Calculated properties

pyrochlore calcium pyrotantalate, nickel substitutional on calcium, on 1 of 8 sublattice sites by GGA-PBEsol => total magnetic moment per cell 2 μB, maximum site-projected spin moment 1.428 μB
orthorhombic zinc silicon nitride (No. 33), iron substitutional on silicon, on 1 of 8 sublattice sites by BEEF-vdW => total magnetic moment per cell 4 μB, maximum site-projected spin moment 3.062 μB
tetragonal intermetallic Ir$_3$Co$_5$ (No. 139), copper substitutional on cobalt (next to 8 Co and 4 Ir), on 1 of 20 sublattice sites by GGA-PBEsol (remark: doubtful: two programs disagree under PBEsol) => total magnetic moment per cell 26.38 μB
orthorhombic BaSe$_3$ (barium triselenide) (No. 63), phosphorus substitutional on selenium (5-fold site), on 1 of 24 sublattice sites by GGA-PBEsol (remark: doubtful: the moment doesn't fit the electron count, so bands are partly filled on this k-mesh) => total magnetic moment per cell 0.789 μB, maximum site-projected spin moment 0.198 μB
cubic sodium strontium arsenide NaSrAs (No. 216), neutral strontium vacancy, 24-site supercell by PBEsol+SOC => total magnetic moment per cell 1.967 μB, maximum site-projected spin moment 0.181 μB, magnitude of the largest atomic orbital magnetic moment 0.016 μB
orthorhombic gadolinium aluminum oxide Gd$_3$AlO$_6$ (No. 36), neutral gadolinium vacancy (site 2 of 2), 40-site supercell by r²SCAN => total magnetic moment per cell 74 μB, maximum site-projected spin moment 6.905 μB
trigonal Sr$_3$Fe$_3$Si$_2$NbO$_{14}$ (No. 150), antimony substitutional on silicon, on 1 of 6 sublattice sites by r²SCAN (remark: not the ground state) => total magnetic moment per cell 44 μB, maximum site-projected spin moment 3.871 μB
triclinic AlAg$_2$AsS$_4$ (No. 1), germanium substitutional on arsenic, on 1 of 4 sublattice sites by GGA-PBEsol (remark: doubtful: the moment doesn't fit the electron count, so bands are partly filled on this k-mesh) => total magnetic moment per cell 0.889 μB, maximum site-projected spin moment 0.141 μB
Y2I3 (C2/m), Ti substituting for Y (9-fold site), 1 in 12 by rVV10 => total magnetic moment per cell 1 μB, maximum site-projected spin moment 1.192 μB
Ruddlesden-Popper Ba2ZrO4 (I4/mmm), Ta substituting for Zr, 1 in 5 by HISS (remark: doubtful) => total magnetic moment per cell 0.500 μB, maximum site-projected spin moment 0.214 μB
cubic ordered Hf$_{0.5}$Ti$_{0.5}$F$_3$ (No. 225), oxygen substitutional on fluorine, 16.7% O-doped by HSE => total magnetic moment per cell 1 μB, maximum site-projected spin moment 0.736 μB
Ca2BiTaO6 (R-3), Sn substituting for Bi, 1 in 4 by r²SCAN+rVV10 (remark: doubtful) => total magnetic moment per cell 0.407 μB, maximum site-projected spin moment 0.099 μB
cubic intermetallic TaRuFeAl (No. 216), manganese substitutional on iron, on 1 of 8 sublattice sites by r²SCAN+rVV10 (remark: doubtful: the moment doesn't fit the electron count, so bands are partly filled on this k-mesh) => total magnetic moment per cell 0.778 μB, maximum site-projected spin moment 0.734 μB
tetragonal Zn$_3$Cd$_3$S$_4$Se$_2$ (No. 115), neutral zinc vacancy (next to 4 S), 24-site supercell by GGA-PBEsol (remark: doubtful: the moment doesn't fit the electron count, so bands are partly filled on this k-mesh) => total magnetic moment per cell 0.720 μB, maximum site-projected spin moment 0.111 μB
triclinic BaSi$_7$P$_{10}$ (No. 1), germanium substitutional on phosphorus (site 3 of 10), on 1 of 20 sublattice sites by DFT-LDA (remark: doubtful: the moment doesn't fit the electron count, so bands are partly filled on this k-mesh) => total magnetic moment per cell 0.658 μB, maximum site-projected spin moment 0.087 μB
CsCuSe4 (P212121), neutral Cu vacancy, 48-atom cell by r²SCAN (remark: doubtful) => total magnetic moment per cell 0.480 μB, maximum site-projected spin moment 0.043 μB